Simulation summary

Formula  Functional  Remark  Result
a-Fe0.6Co0.27Ta0.07B0.06  DFT-r2SCAN  a learned potential made the glass  harmonic heat capacity (500 K) 0.383 J/(g K); harmonic heat capacity (600 K) 0.387 J/(g K)
melt-quenched amorphous Se0.53Ge0.25Te0.14Si0.08  r2SCAN+rVV10  a learned potential made the glass  harmonic heat capacity (100 K) 0.207 J/(g K); harmonic heat capacity (150 K) 0.248 J/(g K); harmonic heat capacity (200 K) 0.270 J/(g K); harmonic heat capacity (250 K) 0.283 J/(g K); harmonic heat capacity (300 K) 0.291 J/(g K); harmonic heat capacity (400 K) 0.299 J/(g K)
a-Co0.65Ni0.2P0.15  DFT-r2SCAN  a learned potential made the glass; some cells are partly ordered  harmonic heat capacity (500 K) 0.440 J/(g K); harmonic heat capacity (600 K) 0.445 J/(g K)
melt-quenched amorphous Sn0.56Zn0.38Zr0.06O1.62  r2SCAN+rVV10  a learned potential made the glass  harmonic heat capacity (500 K) 0.479 J/(g K); harmonic heat capacity (600 K) 0.494 J/(g K)
melt-quenched amorphous zinc indium oxide (In/(Zn+In) = 0.3)  r2SCAN+rVV10  a learned potential made the glass  harmonic heat capacity (500 K) 0.500 J/(g K); harmonic heat capacity (600 K) 0.512 J/(g K)
melt-quenched amorphous Si0.5K0.3P0.15Na0.05O1.55  r2SCAN+rVV10  a learned potential made the glass  harmonic heat capacity (100 K) 0.339 J/(g K); harmonic heat capacity (150 K) 0.473 J/(g K); harmonic heat capacity (200 K) 0.579 J/(g K); harmonic heat capacity (250 K) 0.666 J/(g K); harmonic heat capacity (300 K) 0.737 J/(g K); harmonic heat capacity (400 K) 0.846 J/(g K)
melt-quenched amorphous Hf0.57Sc0.43O1.78  r2SCAN+rVV10  a learned potential made the glass  harmonic heat capacity (500 K) 0.416 J/(g K); harmonic heat capacity (600 K) 0.430 J/(g K)
amorphous Ge33As17Te50  r2SCAN+rVV10  a learned potential made the glass  harmonic heat capacity (500 K) 0.245 J/(g K); harmonic heat capacity (600 K) 0.246 J/(g K)
a-Fe0.73Nb0.14Ta0.13  DFT-r2SCAN  a learned potential made the glass; some cells are partly ordered  harmonic heat capacity (500 K) 0.313 J/(g K); harmonic heat capacity (600 K) 0.316 J/(g K)
melt-quenched amorphous Si0.54B0.36Zn0.1O1.72  r2SCAN+rVV10  a learned potential made the glass; the cells have voids  harmonic heat capacity (100 K) 0.283 J/(g K); harmonic heat capacity (150 K) 0.422 J/(g K); harmonic heat capacity (200 K) 0.542 J/(g K); harmonic heat capacity (250 K) 0.645 J/(g K); harmonic heat capacity (300 K) 0.734 J/(g K); harmonic heat capacity (400 K) 0.874 J/(g K)
melt-quenched amorphous La0.83Zr0.17Ox  r2SCAN+rVV10  a learned potential made the glass  harmonic heat capacity (500 K) 0.386 J/(g K); harmonic heat capacity (600 K) 0.394 J/(g K)
melt-quenched amorphous Te0.42Ge0.36Se0.22  r2SCAN+rVV10  a learned potential made the glass  harmonic heat capacity (100 K) 0.192 J/(g K); harmonic heat capacity (150 K) 0.222 J/(g K); harmonic heat capacity (200 K) 0.236 J/(g K); harmonic heat capacity (250 K) 0.243 J/(g K); harmonic heat capacity (300 K) 0.247 J/(g K); harmonic heat capacity (400 K) 0.251 J/(g K)